Calculated properties

* TiZr12Mg3 [P4/mmm]: r2SCAN average atomic basin volume of magnesium from Bader analysis 6.8 Å^3, average atomic basin volume of zirconium from Bader analysis 26.6 Å^3, average atomic basin volume of titanium from Bader analysis 18.0 Å^3
* KNaAl2O9As2 [Pnma]: r2SCAN average atomic basin volume of potassium from Bader analysis 20.4 Å^3, average atomic basin volume of sodium from Bader analysis 9.1 Å^3, average atomic basin volume of aluminum from Bader analysis 3.2 Å^3, average atomic basin volume of arsenic from Bader analysis 7.6 Å^3, average atomic basin volume of oxygen from Bader analysis 15.5 Å^3
* ZnNiTi [P-62m]: r2SCAN average atomic basin volume of titanium from Bader analysis 10.3 Å^3, average atomic basin volume of nickel from Bader analysis 15.5 Å^3, average atomic basin volume of zinc from Bader analysis 14.3 Å^3
* Rb2TlInF6 [R-3]: r2SCAN average atomic basin volume of rubidium from Bader analysis 27.4 Å^3, average atomic basin volume of thallium from Bader analysis 29.1 Å^3, average atomic basin volume of indium from Bader analysis 11.2 Å^3, average atomic basin volume of fluorine from Bader analysis 17.2 Å^3
* Zn4AgBa2Si3 [P-4m2]: r2SCAN average atomic basin volume of barium from Bader analysis 25.0 Å^3, average atomic basin volume of silver from Bader analysis 21.7 Å^3, average atomic basin volume of zinc from Bader analysis 16.7 Å^3, average atomic basin volume of silicon from Bader analysis 23.8 Å^3
* Sr5GeSb2 [Pnma]: r2SCAN+rVV10 average atomic basin volume of strontium from Bader analysis 23.0 Å^3, average atomic basin volume of germanium from Bader analysis 52.6 Å^3, average atomic basin volume of antimony from Bader analysis 58.2 Å^3
* Hf2MnK2Se6 [C2/m]: r2SCAN+rVV10 average atomic basin volume of potassium from Bader analysis 21.7 Å^3, average atomic basin volume of manganese from Bader analysis 12.6 Å^3, average atomic basin volume of hafnium from Bader analysis 13.2 Å^3, average atomic basin volume of selenium from Bader analysis 35.1 Å^3
* C9H13NO2S [P21]: r2SCAN+rVV10 average atomic basin volume of carbon from Bader analysis 10.2 Å^3, average atomic basin volume of hydrogen from Bader analysis 6.1 Å^3, average atomic basin volume of oxygen from Bader analysis 19.1 Å^3, average atomic basin volume of nitrogen from Bader analysis 14.7 Å^3, average atomic basin volume of sulfur from Bader analysis 5.7 Å^3
* AlMo [Fd-3m]: r2SCAN average atomic basin volume of molybdenum from Bader analysis 20.1 Å^3, average atomic basin volume of aluminum from Bader analysis 9.7 Å^3
* YLaSb2O8 [I-4]: r2SCAN average atomic basin volume of lanthanum from Bader analysis 17.1 Å^3, average atomic basin volume of yttrium from Bader analysis 12.3 Å^3, average atomic basin volume of antimony from Bader analysis 10.7 Å^3, average atomic basin volume of oxygen from Bader analysis 13.9 Å^3
* TiAu2Zn6 [C2/m]: r2SCAN average atomic basin volume of titanium from Bader analysis 10.7 Å^3, average atomic basin volume of gold from Bader analysis 22.1 Å^3, average atomic basin volume of zinc from Bader analysis 14.1 Å^3
* AlMgRbH6 [Imma]: r2SCAN average atomic basin volume of rubidium from Bader analysis 27.6 Å^3, average atomic basin volume of magnesium from Bader analysis 5.8 Å^3, average atomic basin volume of aluminum from Bader analysis 4.5 Å^3, average atomic basin volume of hydrogen from Bader analysis 11.9 Å^3